Computed values

- Ir(cod)Cp adsorbed on Ir(211) precovered with 7.7 CO per nm², 1.82 nm² cell, cod: 1,5-cyclooctadiene: RPBE//rev-vdW-DF2 (remark: the same calculation in rev-vdW-DF2 missed its lab check on clean surfaces; it binds differently on the clean surface) change in adsorption energy from the clean surface (positive if weaker) 2.01 eV
- Ni at the Σ11 (332)[1-10] STGB of Cu (fcc), on Cu sites, solute coverage 0.83 atoms/nm²: r2SCAN (remark: the solute's site lies off the boundary plane) shortest Ni-Cu distance 2.38 Å, Bader charge of the Ni solute -0.07 e, expansion normal to the boundary, relative to the clean one -0.01 Å
- Ge4Se3S (P-1), Ir on Ge's site, an ordered alloy, on the 2i site with 1 S + 2 Se neighbours at a mean 2.53 Å: r2SCAN+rVV10 with HSE06 band edges highest stable charge 1 e, lowest stable charge -3 e
- bare α-Al2O3(0001), band of the antisymmetric Si-C stretch of CH3 bonded to Si (mixed with the rock of CH3 bonded to Si; the lower in wavenumber of 2 such; one mode per cell) at the reacting site after the step SiMe2(NMe2)2 → SiMe2(NMe2)* + NMe2*, 1.4 nm² cell: rev-vdW-DF2 (remark: other bonds also changed, which the equation doesn't show; the product may have lower forms) mean length of the stretching bonds 1.864 Å
- diffusion of the pair of substitutional As and a vacancy on Si sites along the Σ3 (111)[1-10] symmetric tilt grain boundary in diamond-cubic Si, charge state of the defect: 0: DD-PBE0 (remark: not checked against measurements) segregation energy from the same defect in bulk Si (negative if bound) -0.12 eV
- single Ni adatom on 1.5% biaxially tensile-strained Au(111): transition-state theory on r2SCAN+rVV10 (remark: not checked against measurements) rate per path of hopping in the easiest direction (25 °C) 8.5e+10 s⁻¹, rate per path of hopping in the easiest direction (100 °C) 1.8e+11 s⁻¹
- Pd2Si (P-62m), Fe2P-type structure, in tension along [2-1-10], other stresses relaxed: RPBE (remark: the same calculation in r2SCAN missed its lab check) ideal tensile strength (first peak of the true stress) 5.98 GPa
- the reaction NiCp(NO)* → Ni(NO)* + (Cp)* on Ni/Si-terminated NiSi(010) (axes b < a < c): rev-vdW-DF2 (remark: this method missed its lab check; no saddle, and the path may rise further) energy of the proposed path's top above the adsorbed reactant 0.84 eV, energy of the proposed path's top relative to the gas-phase reactant -2.00 eV
- amorphous In-Ga-Zn oxide (In:Ga:Zn = 1:2:1), O atom (bonded to 1 In and 2 Ga; 3.34 Å from the defect) at an O vacancy (charge +2; the missing O was bonded to 1 In and 3 Ga; nearest metals In at 2.0 Å, Ga at 2.3 Å, Ga at 2.3 Å, Ga at 2.6 Å and Ga at 3.4 Å): HSE06 on r2SCAN geometries (remark: such values missed their lab check; a learned potential made the glass; includes a lasting rearrangement of the glass) quadrupole coupling C_Q of ¹⁷O 6.81 MHz
- substitutional Cu on an Ga site near the amorphous Al2O3/amorphous InGa3Zn2O8 interface, interface 1, depth 0.4 Å into a-InGa3Zn2O8, 4 oxygen neighbors: HISS (remark: one site in one model; includes a wider rearrangement of the stack; involves a charge at which the stack's own anions bond to each other; not converged with the cell's size; an unsure charge correction; a broken-symmetry spin state; its depth differs with its charge) effective correlation energy U (charge +3) -3.02 eV
- Br incorporated at one Si lattice site in the surface plane of CoSi2(110) with mixed Co–Si termination, relaxed Br position: off-site: rev-vdW-DF2 height of Br above the clean surface's top atoms 1.29 Å, displacement of Br from the lattice site 1.33 Å, distance from Br to the nearest Co 2.50 Å, distance from Br to the nearest Si 3.02 Å, Bader charge of Br -0.41 e, largest displacement of a host atom 0.17 Å
- HfO2 (Pca21), Ti on Hf's site next to Y on Hf's site, charge 0, spin 1/2, about C1 symmetry, nucleus: Y with 7 O at 2.14 to 2.55 Å, part of the defect, 4.67 Å from the atom with the most spin: DD-PBE0 on HSE06 geometries (remark: a lower, rearranged state exists; the electron may be partly the host's own) net spin on the atom (in its Voronoi cell) 0.003 electrons
- gaseous Rh(acac), name: (acetylacetonato)rhodium: CCSD(T)//ωB97X-D3(BJ) (remark: not checked against measurements; a ground state's spin is unsure; spin-contaminated) vertical electron affinity 0.51 eV
- α-cristobalite SiO2(101) surface with 4.9 single silanol groups per nm², gain peak (mostly the rock of CH3 bonded to N) in the infrared difference spectrum (after less before, reacting groups only, field normal to the surface, 20 cm-1 line width) of the step Al-O-H* + Hf(NMe2)4 → Al-O-Hf(NMe2)3* + HNMe2 (earlier: AlMe3 monomer binds at O-H and loses Me as CH4, then H2O replaces the grafted group's Me with OH, releasing CH4 (twice)), supercell cross-section 1.6 nm²: r2SCAN+rVV10 (remark: such values missed their lab check in r2SCAN+rVV10; the product may have lower forms) harmonic wavenumber 1280 cm-1
- AlN, platinum substituting for aluminum (PtAl), charge 0, spin 3/2, about C3v symmetry, nucleus: Al with 4 N at 1.88 to 1.89 Å, 3.14 Å from the atom with the most spin, mean of 3 alike: DD-PBE0 on HSE06 geometries (remark: the isotropic part lacks core polarization) isotropic ²⁷Al hyperfine coupling a 0.12 MHz, axial ²⁷Al hyperfine coupling b (A∥ = a + 2b) 0.48 MHz
- gas-phase protonolysis TS for Mo(CH2CHCH2)4 + CH3OH → Mo(CH2CHCH2)3(CH3O) + CH3CHCH2, on the singlet potential energy surface: ωB97X-D3(BJ) Mo-C distance (breaking bond) 2.58 Å, Mo-C Mayer bond order (breaking bond) 0.73, H-O distance (breaking bond) 1.25 Å, H-O Mayer bond order (breaking bond) 0.37, Mo-O distance (forming bond) 2.18 Å, Mo-O Mayer bond order (forming bond) 0.39